Calculated properties

* GeTe (R3m, rhombohedral), polar rhombohedral, tensile loading along [2-1-13] with the other five stress components relaxed: RPBE true stress in tension at 10% strain 0.72 GPa, true stress in tension at 12.5% strain 0.65 GPa
* TiAl (P4/mmm), L10 structure, in uniaxial strain normal to (110), lateral lattice held: PBEsol (remark: past the first instability in r2SCAN) true stress in tension at 12% strain 15.9 GPa, true stress in tension at 15% strain 17.9 GPa, true stress in tension at 18% strain 19.2 GPa, true stress in tension at 21% strain 20.1 GPa, true stress in tension at 24% strain 20.3 GPa, true stress in tension at 27% strain 20.3 GPa
* GaAs (F-43m, cubic), periodically ordered alloy containing 1 N_As per 8 As lattice sites, charge-neutral Ga8As7N cell with F-43m symmetry, under [111] uniaxial tensile stress, remaining stresses zero: RPBE true stress in tension at 1% strain 1.10 GPa, true stress in tension at 2.5% strain 2.67 GPa, true stress in tension at 3.8% strain 3.89 GPa, true stress in tension at 4.4% strain 4.37 GPa, true stress in tension at 5% strain 4.81 GPa
* NiAl (Pm-3m), in tension along [221], other stresses relaxed: r2SCAN (remark: past the first instability in r2SCAN) true stress in tension at 25% strain 24.5 GPa
* Ru (Fm-3m, cubic), uniaxial tension along [100] superimposed on a constant hydrostatic pressure of 4 GPa, other stress components relaxed, stress and strain relative to the hydrostatic state: RPBE (remark: past the first instability in r2SCAN) true stress in tension at 7.5% strain 23.1 GPa, true stress in tension at 10% strain 29.6 GPa, true stress in tension at 12.5% strain 35.4 GPa, true stress in tension at 15% strain 40.2 GPa, true stress in tension at 17.5% strain 43.6 GPa, true stress in tension at 20% strain 45.8 GPa